According to HSE06, interstitial Mo in monoclinic HfO2 in P21/c (charge -3, spin 1/2, about C1 symmetry, nucleus: Mo with 4 O at 2.10 to 2.23 Å and 6 Hf at 2.55 to 2.75 Å, part of the defect and with the most spin) (remark: this charge is never the stable one) has a net spin on the atom (in its Voronoi cell) of 0.482 electrons, a net s spin on the atom (in its PAW sphere) of 0.012 electrons, a net p spin on the atom (in its PAW sphere) of 0.013 electrons, a net d spin on the atom (in its PAW sphere) of 0.289 electrons and a net f spin on the atom (in its PAW sphere) of 0.001 electrons.
At the PBEsol on HSE06 geometries level, substitutional oxygen on the carbon site neighboring substitutional phosphorus on the silicon site in 4H-silicon carbide (4H polytype, charge +2, spin 1/2, on the hexagonal site of C and the quasi-cubic site of Si, about Cs symmetry, nucleus: Si with 4 C at 1.87 to 1.91 Å, 2.91 Å from the atom with the most spin) shows a net spin on the atom (in its Voronoi cell) of 0.028 electrons.